Simulation summary

LDA gives Co impurity at the hcp Ru (101̄2)[12̄10] symmetric tilt GB (solute in place of Ru, solute density per area 2.92 nm⁻²) (remark: the functionals differ on the solute's moment) a magnetic moment of the Co solute of 0.00 μB.